Computed values

compound & space group & case & functional & remark & specific surface energy [J m-2] \\
\hline
(100) AlCu2Zr5 surface & #139 & t_film = 4.3 Å & r2SCAN & - & 1.55 \\
(10-10) Sn3Pd2RuMg3 surface & #189 & t_film = 19.7 Å & PET-MAD-S 1.6 (machine-learned potential) & - & 1.18 \\
(010) AlRh5 surface & #65 & t_film = 11.4 Å & BEEF-vdW & doubtful: it includes the strain energy of another functional's geometry & 2.10 \\
(010) SrLiAs surface & #62 & t_film = 6.7 Å & r2SCAN & - & 0.74 \\
YScSi & I4/mmm & (100) surface, 8.3 Å film & HSE06 & doubtful: it includes the strain energy of another functional's geometry & 1.39 \\
(010) SnCdPb3Te5 surface & #8 & t_film = 9.0 Å & HSE06 & - & 0.15 \\
(001) Sc2O surface & #141 & t_film = 12.0 Å & r2SCAN & - & 1.20 \\
Pt4Cu5 & I4/mmm & (001) surface, 5.7 Å film & r2SCAN+SOC & doubtful: it includes the strain energy of another functional's geometry & 2.02 \\
SrAu4ZnIn & I-4m2 & (100) surface, 7.1 Å film & LDA & doubtful: it includes the strain energy of another functional's geometry & 1.14 \\
(110) AlFe5V4 surface & #123 & t_film = 4.0 Å & r2SCAN & doubtful & 2.18 \\
(110) OsAcRb2O6 surface & #225 & t_film = 12.3 Å & PBEsol & - & 0.78 \\
(001) Sn6Ru4Sc surface & #121 & t_film = 9.8 Å & SevenNet-l3i5 (machine-learned potential) & - & 1.00 \\
(11-20) Ti2PBi surface & #194 & t_film = 9.1 Å & r2SCAN+SOC & doubtful: it includes the strain energy of another functional's geometry & 1.43 \\
MgPtSn & P-62m & (10-10) surface, 4.3 Å film & PBEsol & doubtful: this method may have relaxed the cell to another structure than the given one & 1.15 \\
(010) Ca2GeS4 surface & #70 & t_film = 12.1 Å & HSE06 & - & 0.58 \\
(110) AlRu4Ta3 surface & #123 & t_film = 10.8 Å & PBEsol & - & 2.53 \\
(010) TaMg2N3 surface & #12 & t_film = 9.2 Å & WC & doubtful: it includes the strain energy of another functional's geometry & 3.13 \\
(100) SnIn2ZnSr surface & #107 & t_film = 7.1 Å & HSE06 & doubtful: it includes the strain energy of another functional's geometry & 0.54 \\
(100) BiTi2Zr2Sb surface & #107 & t_film = 6.0 Å & r2SCAN & - & 1.62 \\
(10-10) GaRhZr surface & #189 & t_film = 6.2 Å & r2SCAN & - & 2.14 \\
SrCa4Ag2 & P21/m & (100) surface, 7.7 Å film & HSE06 & doubtful: it includes the strain energy of another functional's geometry & 0.54 \\
(11-20) MoBaSbO6 surface & #149 & t_film = 10.8 Å & HSE06 & doubtful: it includes the strain energy of another functional's geometry & 0.38 \\
(10-10) In3RuY3Ge2 surface & #189 & t_film = 12.5 Å & PET-OMAD-S (machine-learned potential) & - & 1.10 \\
(110) CoMn3 surface & #225 & t_film = 4.0 Å & HSE06 & doubtful: it includes the strain energy of another functional's geometry & 1.01 \\